Computed values

- monoclinic Mg$_5$CdO$_6$ (100) (C2/m), 13.9 Å thick film: LDA calculated band gap 0.95 eV
- trigonal FeCo$_2$Si$_6$ (P$\bar{3}$m1): PET-OMat-S (machine-learned potential) energy of formation -0.38 eV/atom
- monoclinic ordered PbMg$_2$I$_{5.5}$Br$_{0.5}$ (Pm): PET-OMat-S+D3(BJ) (machine-learned potential) shear modulus (Hill average) 8.50 GPa, Young's modulus (Hill average) 21.59 GPa, highest zone-centre vibration of the computed cell 277.1 cm⁻¹, energy of mixing from PbMg2I6 and PbMg2Br6 in the R3m structure 1.519 meV/atom, Poisson's ratio (Hill average) 0.271
- rhombohedral zirconium monocarbide (11$\bar{2}$0) (R3m), 6.6 Å thick film: GGA-PBE work function 3.02 eV; vs experimental value: ZrC (phase not stated): work function = 3.8 eV (apparent (Richardson) work function, fused sample, thermionic emission)
- rhombohedral scandium(III) chloride (R$\bar{3}$), sheet, 3L: LDA calculated smallest direct gap 3.688 eV
- cubic elemental iron (001) (Fm$\bar{3}$m), 3.4 Å thick film: GGA-PBE (remark: doubtful: it includes the strain energy of another functional's geometry) surface energy 3.30 J/m2; vs experimental value: Fe (δ, Im-3m): mean surface energy = 2.08 J/m² (polycrystal)
- zincblende Si$_{0.5}$Ge$_{0.5}$ (110), H-passivated thin film, t = 7.9 Å: GGA-PBEsol ionization energy 4.54 eV
- bct indium metal (001), 13.6 Å thick film: PET-OMat-S (machine-learned potential) surface energy 0.35 J/m2; vs experimental value: In (I4/mmm): mean surface energy = 0.674 J/m² (high temperature, near melting point)
- trigonal TiNi$_2$Al$_3$ (P$\bar{3}$m1), neutral Al-on-Ni antisite defect, 24-atom simulation cell, with respect to the elemental phases: PET-OMat-S (machine-learned potential) defect formation energy 0.59 eV
- PdPtSbBi (P3m1), (11-20) surface, 4.2 Å film: BLYP (remark: doubtful: it includes the strain energy of another functional's geometry) surface energy 0.27 J/m2
- FeCoPd (I4mm), (100) surface, 4.3 Å film: GGA-PBE density of states within about 0.2 eV of the Fermi level 0.936 states/eV per atom, spin polarisation near the Fermi level -65.64 %, largest spin moment on one atom 2.959 μB
- trigonal ordered NbMoS$_{2.5}$Se$_{1.5}$ (P3m1): PBE+D2 (remark: doubtful: it includes the strain energy of another functional's geometry) energy of formation -0.86 eV/atom